- bare θ-TaN(0001), ending in Ta, ordered monolayer of the phosphonic acid C4H11O3P (R-PO(OH)2 → RPO3H* + ½ H2, R = butyl): optB88-vdW on rev-vdW-DF2 geometries (remark: this kind of calculation missed its lab check; at one density or more, a head's P has sunk onto the metal, so it's no plain phosphonate; at one density or more, a proton has passed between the heads, so the equation gives their average form; at one density or more, a packing that reacted further is lower, so the layer may not last) packing density with the lowest energy per molecule (out of 3.36, 3.84 and 4.48) 3.84 molecules/nm²
- bare Ag(111), ordered monolayer of the carboxylic acid C8H8O2 (R-COOH → RCOO* + ½ H2, R = benzyl): r2SCAN+rVV10 on rev-vdW-DF2 geometries (remark: this kind of calculation missed its lab check) packing density with the lowest energy per molecule (out of 3.47, 3.97 and 4.63) 3.47 molecules/nm²
- pristine RuAl(110), ordered monolayer of the sulfonic acid C10H5F17O3S (R-SO3H → RSO3* + ½ H2, R = 1H,1H,2H,2H-perfluorodecyl): r2SCAN+rVV10 on rev-vdW-DF2 geometries (remark: this kind of calculation missed its lab check; r2SCAN+rVV10's magnetism here may be an artefact) packing density with the lowest energy per molecule (out of 2.28, 2.66 and 3.19) 3.19 molecules/nm²
- uncoated rutile-phase GeO2(110), ordered monolayer of the sulfonic acid C10H5F17O3S (R-SO3H → RSO3* + H*, R = 1H,1H,2H,2H-perfluorodecyl, H* on a surface anion): rev-vdW-DF2 (remark: this kind of calculation missed its lab check; sensitive to the slab's thickness) packing density with the lowest energy per molecule (out of 2.24, 2.8 and 3.74) 2.24 molecules/nm²
- unmodified iridium (111), ordered monolayer of the phosphonic acid C12H11O3P (R-PO(OH)2 → RPO3H* + ½ H2, R = biphenyl-4-yl): optB88-vdW on rev-vdW-DF2 geometries (remark: this kind of calculation missed its lab check) packing density with the lowest energy per molecule (out of 3.93, 4.49 and 5.24) 3.93 molecules/nm²
- unmodified aluminum (111), ordered monolayer of the thiol C12H23F3S (R-SH → RS* + ½ H2, R = 12,12,12-trifluorododecyl): BEEF-vdW on rev-vdW-DF2 geometries (remark: this kind of calculation missed its lab check) packing density with the lowest energy per molecule (out of 3.63, 4.15 and 4.84) 3.63 molecules/nm²
- unmodified rhodium (111), ordered monolayer of the thiol C11H24S (R-SH → RS* + ½ H2, R = undecyl): r2SCAN+rVV10 on rev-vdW-DF2 geometries (remark: this kind of calculation missed its lab check) packing density with the lowest energy per molecule (out of 4.02, 4.6 and 5.36) 4.02 molecules/nm²
- unmodified tantalum (110), ordered monolayer of the amine C12H27N (R-NH2 → RNH2*, R = dodecyl): r2SCAN+rVV10 on rev-vdW-DF2 geometries (remark: this kind of calculation missed its lab check) packing density with the lowest energy per molecule (out of 3.72, 4.35 and 5.21) 3.72 molecules/nm²
- bare rutile TiO2(110), ordered monolayer of the phosphonic acid C4H11O3P (R-PO(OH)2 → RPO3H* + H*, R = butyl, H* on a surface anion): r2SCAN+rVV10 on rev-vdW-DF2 geometries (remark: this kind of calculation missed its lab check; sensitive to the slab's thickness; at one density or more, not every molecule is bonded to the surface; at one density or more, protons moved, so the layer isn't quite the equation's product) packing density with the lowest energy per molecule (out of 2.61, 3.49 and 5.23) 2.61 molecules/nm²
- pristine NiAl(110), ordered monolayer of the thiol C6H6S (R-SH → RS* + ½ H2, R = phenyl): optB88-vdW on rev-vdW-DF2 geometries (remark: this kind of calculation missed its lab check) packing density with the lowest energy per molecule (out of 3.46 and 4.33) 3.46 molecules/nm²
- uncoated rutile-phase SnO2(110), ordered monolayer of the sulfonic acid C18H38O3S (R-SO3H → RSO3* + H*, R = octadecyl, H* on a surface anion): r2SCAN+rVV10 on rev-vdW-DF2 geometries (remark: this kind of calculation missed its lab check; sensitive to the slab's thickness; at one density or more, not every molecule is bonded to the surface) packing density with the lowest energy per molecule (out of 2.33, 3.11 and 4.66) 2.33 molecules/nm²
- unmodified platinum (111), ordered monolayer of the phosphonic acid C6H7O3P (R-PO(OH)2 → RPO3H* + ½ H2, R = phenyl): BEEF-vdW on rev-vdW-DF2 geometries (remark: this kind of calculation missed its lab check; at one density or more, includes a rearrangement of the surface) packing density with the lowest energy per molecule (out of 3.75, 4.28 and 5) 3.75 molecules/nm²
- pristine AlN(10-10), ordered monolayer of the carboxylic acid C12H24O3 (R-COOH → RCOO* + H*, R = 11-hydroxyundecyl, H* on a surface anion): BEEF-vdW on rev-vdW-DF2 geometries (remark: this kind of calculation missed its lab check) packing density with the lowest energy per molecule (out of 2.59, 3.24 and 4.32) 3.24 molecules/nm²
- diamond(111), with one H on each top C atom, ordered monolayer of the alkene C8H8 (C-H* + R-CH=CH2 → C-CH2CH2R*, R = phenyl): BEEF-vdW on rev-vdW-DF2 geometries (remark: this kind of calculation missed its lab check) packing density with the lowest energy per molecule (out of 3.65, 4.56 and 5.21) 4.56 molecules/nm²
- hexagonal La2O3, clean (0001) surface, ordered monolayer of the sulfonic acid C12H26O3S (R-SO3H → RSO3* + H*, R = dodecyl, H* on a surface anion): optB88-vdW on rev-vdW-DF2 geometries (remark: this kind of calculation missed its lab check; at one density or more, includes a rearrangement of the surface) packing density with the lowest energy per molecule (out of 2.99, 3.74 and 4.99) 3.74 molecules/nm²
- unmodified nickel (111), ordered monolayer of the amine C4H11N (R-NH2 → RNH2*, R = butyl): optB88-vdW on rev-vdW-DF2 geometries (remark: this kind of calculation missed its lab check) packing density with the lowest energy per molecule (out of 3.85, 4.81 and 5.5) 4.81 molecules/nm²
- bare α-Al2O3(1-102), ordered monolayer of the alcohol C4H10O (R-OH → RO* + H*, R = butyl, H* on a surface anion): rev-vdW-DF2 (remark: this kind of calculation missed its lab check; at one density or more, protons moved, so the layer isn't quite the equation's product) packing density with the lowest energy per molecule (out of 2.74 and 4.11) 2.74 molecules/nm²
- pristine TiN(100), ordered monolayer of the carboxylic acid C12H22O2 (R-COOH → RCOO* + ½ H2, R = undec-10-enyl): BEEF-vdW on rev-vdW-DF2 geometries (remark: this kind of calculation missed its lab check) packing density with the lowest energy per molecule (out of 3.2, 3.74 and 4.48) 3.74 molecules/nm²
- bare tetragonal SrTiO3(001), TiO2-ended, ordered monolayer of the sulfonic acid C4H10O3S (R-SO3H → RSO3* + H*, R = butyl, H* on a surface anion): r2SCAN+rVV10 on rev-vdW-DF2 geometries (remark: this kind of calculation missed its lab check) packing density with the lowest energy per molecule (out of 2.2, 3.3 and 4.95) 3.30 molecules/nm²
- H-passivated Ge(111) surface with one H per top-layer Ge, ordered monolayer of the alkene C12H7F17 (Ge-H* + R-CH=CH2 → Ge-CH2CH2R*, R = 1H,1H,2H,2H-perfluorodecyl): optB88-vdW on rev-vdW-DF2 geometries (remark: this kind of calculation missed its lab check) packing density with the lowest energy per molecule (out of 2.41, 2.89 and 3.61) 3.61 molecules/nm²